Simulation summary

Within r2SCAN with spin–orbit coupling, negative charge carriers (e⁻) in hexagonal strontium copper arsenide (SrCuAs) in P63/mmc (remark: The undoped crystal's own electrons and holes change the coefficient by 10 μV/K or more up to 10¹⁹ per cm³ at 300 K, up to 10²⁰ at 600 K and up to 10²⁰ at 900 K, and the second set's often at heavier doping and lower temperature too. Those values, of which some even have their sign reversed, hang on the gap, and on giving electrons and holes the same relaxation time. r2SCAN usually makes a gap too narrow. HSE06 gives these bands a gap of 0.49 eV) is found to have a Seebeck coefficient at 600 K and a carrier concentration of 1e+19 cm⁻³ of 19 μV/K.
Within r2SCAN with spin–orbit coupling, valence-band holes in rhombohedral calcium bismuth telluride (CaBi2Te4) in R-3m (remark: The undoped crystal's own electrons and holes change the coefficient by 10 μV/K or more up to 10¹⁸ per cm³ at 300 K, up to 10¹⁹ at 600 K and up to 10²⁰ at 900 K, and the second set's often at heavier doping and lower temperature too. Those values, of which some even have their sign reversed, hang on the gap, and on giving electrons and holes the same relaxation time. r2SCAN usually makes a gap too narrow. HSE06 gives these bands a gap of 0.16 eV) is found to have a Seebeck coefficient at 600 K and a carrier concentration of 1e+21 cm⁻³ of 52 μV/K.
Within HSE06 with spin–orbit coupling, negative charge carriers (e⁻) in half-Heusler TiPtSn is found to have a Seebeck coefficient at 600 K and a carrier concentration of 1e+18 cm⁻³ of -724 μV/K, a Seebeck coefficient at 600 K and a carrier concentration of 1e+19 cm⁻³ of -526 μV/K, a Seebeck coefficient at 600 K and a carrier concentration of 1e+20 cm⁻³ of -329 μV/K and a Seebeck coefficient at 600 K and a carrier concentration of 1e+21 cm⁻³ of -154 μV/K.
Valence-band holes in triclinic LiH2C5O4 in P-1 was studied in HSE06 with spin–orbit coupling (remark: The holes are so heavy that they may hop rather than move in bands, which the calculation assumes), where its Seebeck coefficient at 600 K and a carrier concentration of 1e+18 cm⁻³ equals 775 μV/K, its Seebeck coefficient at 600 K and a carrier concentration of 1e+19 cm⁻³ equals 576 μV/K, its Seebeck coefficient at 600 K and a carrier concentration of 1e+20 cm⁻³ equals 378 μV/K and its Seebeck coefficient at 600 K and a carrier concentration of 1e+21 cm⁻³ equals 175 μV/K.
Valence-band holes in rhombohedral PbTi4(PO4)6 in R-3 was studied in HSE06 with spin–orbit coupling, where its Seebeck coefficient at 600 K and a carrier concentration of 1e+18 cm⁻³ equals 726 μV/K, its Seebeck coefficient at 600 K and a carrier concentration of 1e+19 cm⁻³ equals 528 μV/K and its Seebeck coefficient at 600 K and a carrier concentration of 1e+20 cm⁻³ equals 332 μV/K.
Within HSE06 with spin–orbit coupling, negative charge carriers (e⁻) in monoclinic Ca2GaGeP in P21/m is found to have a Seebeck coefficient at 600 K and a carrier concentration of 1e+18 cm⁻³ of 14 μV/K.
Valence-band holes in tetragonal Ba2ZnGe2O7 in P-421m was studied in HSE06 with spin–orbit coupling (remark: The holes are so heavy that they may hop rather than move in bands, which the calculation assumes), where its Seebeck coefficient at 600 K and a carrier concentration of 1e+18 cm⁻³ equals 783 μV/K, its Seebeck coefficient at 600 K and a carrier concentration of 1e+19 cm⁻³ equals 585 μV/K, its Seebeck coefficient at 600 K and a carrier concentration of 1e+20 cm⁻³ equals 388 μV/K and its Seebeck coefficient at 600 K and a carrier concentration of 1e+21 cm⁻³ equals 198 μV/K.
Negative charge carriers (e⁻) in monoclinic tantalum sulfide (TaS5) in P21/m was studied in r2SCAN with spin–orbit coupling (remark: The undoped crystal's own electrons and holes change the coefficient by 10 μV/K or more up to 10²¹ per cm³ at 300 K, up to 10²¹ at 600 K and up to 10²¹ at 900 K, and the second set's often at heavier doping and lower temperature too. Those values hang on the overlap, and on giving electrons and holes the same relaxation time. r2SCAN can close a real gap. HSE06 gives these bands no gap), where its Seebeck coefficient at 600 K and a carrier concentration of 1e+21 cm⁻³ equals -6 μV/K.